r2SCAN meta-GGA predicts that an O atom (bonded to 4 Zn; 3.66 Å from the defect) at an O vacancy holding one H (charge -1; as H on metal; the missing O was bonded to 4 Zn; nearest metals Zn at 1.4 Å, Zn at 1.6 Å, Zn at 1.8 Å, Zn at 2.2 Å and Zn at 3.6 Å) in amorphous Ga-Zn mixed oxide with a molar Ga-to-Zn ratio of 1:5 (remark: not checked against measurements; a learned potential made the glass; metals trap two of the electrons, and in HSE06 such forms are almost never as stable as charge +1; without the cell's charged background, about 0.2 eV higher per unit of positive charge; with the core hole its sign may differ) has an O 1s binding energy shift in the initial-state approximation, relative to the O mean in the pristine film of -0.64 eV and an O 1s BE shift (initial state only, same atom, defective minus pristine) of -0.07 eV.
CCSD(T)//ωB97X-D3(BJ) gives gaseous LuI (name: lutetium monoiodide) (remark: not checked against measurements; includes a large, rough spin-orbit shift; more diffuse functions might bind the anion more) an adiabatic electron affinity of 0.50 eV.